Simulation summary

[transition-state theory on rev-vdW-DF2//r2SCAN+rVV10] amorphous Al2O3 with 7.2 OH per nm², reaction Hf(NO3)4 → Hf(NO3)3* + NO3*, 1.11 nm² cell, gas at 10 Pa (remark: this method missed its lab check on sticking probabilities; a lower path may exist; includes a surface proton's move; one patch of a glass that a learned potential made; other bonds change too; the product can fall back, so it assumes a further step that takes 1 s; the slab has a lower form; with estimated vibrations): log10 of the net rate per site in s⁻¹ at 150 °C, ignoring competing reactions = -7.5, log10 of the net rate per site in s⁻¹ at 250 °C, ignoring competing reactions = -5.8, log10 of the net rate per site in s⁻¹ at 350 °C, ignoring competing reactions = -6.0, log10 of the net rate per site in s⁻¹ at 450 °C, ignoring competing reactions = -7.4
[r2SCAN+rVV10] Ti ad-cluster of 2 atoms on Ru(0001), lowest flat-lying form: smallest Ti-Ti separation within the cluster = 3.23 Å, shortest interatomic distance to Ru in the surface = 2.27 Å, sum of the Bader charges of the cluster atoms = 2.12 e, net Hirshfeld spin moment of the cluster = 0.0 μ_B, adhesion energy of the cluster to the support, without cluster relaxation energy (positive = attractive) = 10.57 eV